Calculated properties

HfSiO₄ (hafnium(IV) silicate) (No. 141), Br substitutional on O, under the most favourable growth conditions for the dopant, Δμ_Br = -1.35 eV and Δμ_O = -4.53 eV relative to the elemental phases by r2SCAN with HSE06 band edges (remark: not converged with the cell's size; not checked against measurements) => formation energy with Fermi level at valence band top (charge +1) 0.33 eV, formation energy with Fermi level at valence band top (charge -1) 10.14 eV, formation energy with Fermi level in mid gap 3.96 eV
hydroxylated monoclinic HfO2(-111), with 2.3 terminal OH and 2.3 bridging OH per nm², reaction O-H* + TaF5 → O-TaF4* + HF (first ligand exchange), 1.31 nm² cell by r2SCAN+rVV10 => zero-point correction to the activation barrier (from the adsorbed state) -0.07 eV, zero-point correction to the transition-state energy (relative to the separated reactants) -0.01 eV, zero-point correction to the adsorption energy before reaction 0.06 eV, zero-point correction to the reaction energy (from the separated reactants to the separated products) -0.07 eV
Ta (elemental tantalum) (No. 229), Ni replacing Ta at a ⟨100⟩ dislocation of edge character, Burgers vector b = ⟨100⟩, ξ = ⟨011⟩, glide on (011), linear defect density of 1 per 9.3 Å by PBEsol (remark: the same calculation in r2SCAN missed its lab check) => binding energy to the dislocation (positive if they attract) 1.76 eV
sphalerite-type AlN with Zn and Sn occupying 4.17% and 4.17% of the cation sublattice, respectively, fully relaxed, single Al₄₄Zn₂Sn₂N₄₈ SQS by HSE06 on r2SCAN+rVV10 geometries (remark: not checked against measurements) => energy relative to the wurtzite phase 55.6 meV per formula unit
amorphous Ga-Zn oxide (Ga:Zn = 2:1), O atom (neighbours Ga at 1.89 Å (which has 5 O), Ga at 1.90 Å (4 O), Zn at 2.02 Å (4 O), Zn at 2.09 Å (4 O); 3.89 Å from the defect) at an O vacancy (charge +2; the missing O was bonded to 2 Ga and 2 Zn; nearest metals Ga at 2.1 Å, Ga at 2.3 Å, Zn at 2.4 Å, Zn at 2.7 Å and Ga at 3.6 Å), 1 eV broadening, energy scale calibrated to ZnO's measured peak by r2SCAN with half a core hole (remark: not checked against measurements; a learned potential made the glass) => peak cross-section of the O K-edge absorption (1st of 2 peaks) 1.09 Mb, peak cross-section of the O K-edge absorption (2nd of 2 peaks) 1.39 Mb
gas-phase dissociation SnCl2(OEt) → SnCl2 + OEt by CCSD(T)//ωB97X-D3(BJ) (remark: not checked against measurements; a structure keeps a stray imaginary mode) => bond dissociation energy at 0 K 1.38 eV
(CH)_Se defect in isolated 1L 1T-ZrSe₂ by dielectric-dependent range-separated hybrid r2SCAN (remark: depends on the cell's size; one charge is never the lowest in HSE06 (negative U); such values missed their lab check) => transition level above valence band (+1/0) 0.44 eV, transition level below conduction band (+1/0) 1.38 eV, transition level relative to the vacuum level (+1/0) -6.05 eV
reaction Mo(CO)₆* → Mo(CO)₅* + CO* on Si-terminated tetragonal MoSi₂(112) precovered with 4.8 CH₃ per nm², slab cell with a surface area of 1.65 nm² by rev-vdW-DF2 (remark: the surface itself rearranges; the layer rearranges into a higher form than its reference, and a lower one may exist) => Mo-C distance in the transition state (breaking bond) 3.03 Å, magnitude of the transition state's imaginary frequency (rigid slab) 124 cm-1, net Bader charge on the adsorbate in the transition state -2.38 e, zero-point correction to the forward barrier -0.05 eV
rearranged model of free-OH-bearing amorphous SiO₂ with HF adsorbed at an areal density of 0.7 nm⁻², 1.45 nm² slab cell by r2SCAN+rVV10 (remark: a rebuilt layer, which a real surface needn't reach; one patch of a glass that a learned potential made) => shift of the vacuum level from the unmodified surface (against the potential deep in the slab) 0.08 eV
cubic scandium sesquioxide, Alᵢ migration, path: the lowest for long-range travel, charge +3 by PBEsol (remark: a rival form or path lies close; not checked against measurements) => migration volume (positive if pressure raises the barrier) -2.1 Å³, slope of the migration barrier with tensile biaxial strain in the (001) plane (minimum over orientations) -26 meV/%, slope of the migration barrier with tensile biaxial strain in the (001) plane (maximum over orientations) 56 meV/%, slope of the migration barrier with tensile strain under uniaxial stress along [110] (minimum over orientations) -56 meV/%, slope of the migration barrier with tensile strain under uniaxial stress along [110] (maximum over orientations) 84 meV/%
W(CO)₆ adsorbed at the bare (110) facet of In₀.₅Ga₀.₅As, coverage 0.69 × 10¹⁴ cm⁻², molecular state by r2SCAN+rVV10 (remark: the alloy is an ordered stand-in) => net Bader charge on the adsorbate -0.07 e, vacuum level shift on adsorption -0.29 eV
SiCN etching by aqueous HF₂⁻ plus NH₄⁺ (cluster Si(CH₃)₃-NHSiH₃, Si-N bond broken), extra explicit H2O: 3, etchant: 1 mol/L, preassociated, pathway: direct, no adduct by ωB97M-V/C-PCM//B3LYP-D4 (remark: this method missed its lab check; ωB97M-V's Si-N barriers are far below those from measured etch rates) => Gibbs energy barrier at 25 °C (largest rise from the reactants or any minimum reached first) 82.3 kJ/mol, log10 of the Eyring rate per bond in s⁻¹ (25 °C, 1 mol/L of preassociated etchant) -1.6
the reaction RhCl(CO)2* → Rh(CO)2* + Cl* on Rh(211) precovered with 3.7 Si per nm², 1.07 nm² cell by harmonic transition-state theory on rev-vdW-DF2 (remark: this method missed its lab check on clean surfaces' barriers; no saddle, as the path falls straight to the products; may be too fast, as any rise to the separated fragments isn't counted) => log10 of the reaction probability per collision from the gas (300 °C) 0.0
inward migration of C at the NiAl(100) surface with Al termination, 1.5 carbon atoms nm⁻², surface to subsurface (depth ≤ 2.15 Å), most stable site in each region by BEEF-vdW + harmonic transition-state theory on rescaled rev-vdW-DF2 geometries and vibrations (remark: not checked against measurements; the saddle leads to a state with a displaced host atom) => log10 of the rate constant in s⁻¹ (200 °C) -10.1, log10 of the rate constant in s⁻¹ (300 °C) -6.0, log10 of the rate constant in s⁻¹ (400 °C) -3.1
hexagonal lanthanum sesquioxide (No. 164), Ni substitutional on La, spin state with total moment 2 μB for defect charge -1 and 1 μB for defect charge -2, metastable form of the defect at charge -1 by r2SCAN (remark: it has rearranged away from the named sites; such barriers missed their lab check, and real ones can be far lower) => classical capture barrier from the configuration-coordinate curves (electron capture at charge -1) 0.11 eV, Marcus capture barrier (electron capture at charge -1) 0.10 eV
wurtzite Al₀.₈₆Sc₀.₁₄N(0001) sandwiched between short-circuited W-terminated WN(0001) electrodes, 8 cation planes thick, ordered alloy with zigzag chains of the rarer cation, NiAs-type WN strained to fit the film, abrupt single-domain model, at the interface that the polarization points toward by r2SCAN+rVV10 (remark: not checked against measurements) => areal density of contacts from the film's Sc to the electrode's W 11.5 per nm², shortest length of contacts from the film's Sc to the electrode's W 2.76 Å, mean length of contacts from the film's Sc to the electrode's W 3.64 Å, areal density of contacts from the film's Al to the electrode's W 24.6 per nm², shortest length of contacts from the film's Al to the electrode's W 2.82 Å, mean length of contacts from the film's Al to the electrode's W 3.04 Å